First-principles data

## double perovskite YSr2SbO6, Li_Sr
r²SCAN with HSE06 band edges results
photoluminescence linewidth at room temperature for recombination of a conduction-band electron with the defect in charge state 0: 0.66 eV

## CoBO3 (R-3c), Sm on Co's site, in equilibrium with the phases into which the crystal would decompose
r²SCAN with HSE06 band edges results
formation energy in the 0 charge state with the Fermi level at the valence band maximum: 3.55 eV

## ZrHfO4 (Pc), Al_Zr–Va_O pair, ordered alloy structure
HSE06 results
binding energy (> 0 is attractive) for Fermi energy at mid-gap: 1.15 eV
binding energy (> 0 is attractive) for Fermi energy at the conduction band edge: -0.42 eV
binding energy (> 0 is attractive) for neutral defects: 3.61 eV

## (001) ThCr2Si2-type Cu2BaS2 surface, outermost layer half a plane of Ba, subsurface S, from the bulk band edges
HSE06 results
remark: The ionisation energy lies outside the usual range, so it may be wrong
VBM depth below vacuum: 1.48 eV

## alpha-cristobalite GeO2 (P41212), Ga on Ge's site
r²SCAN with HSE06 band edges results
ε(−/0) − Ev: 2.39 eV
Ec − ε(−/0): 3.06 eV

## NaGaH4 (Cmcm), (100) surface, ending in H over NaGaH2, from the bulk band edges
r2SCAN results
VBM depth below vacuum: 7.04 eV

## Al4GeO8 (C2/m), Cr on Al's site, site 4i at 0.46 0 0.29
r²SCAN with HSE06 band edges results
ε(−/0) − Ev: 4.61 eV
Ec − ε(−/0): 1.34 eV

## (120) CdLi2SiO4 surface (Pmn21), outermost layer Li, subsurface CdO, O and LiO2
r2SCAN results
height of occupied surface states above the valence-band maximum (VBM): 0.21 eV
mean tensile surface stress (τ11 + τ22)/2: -0.1 N/m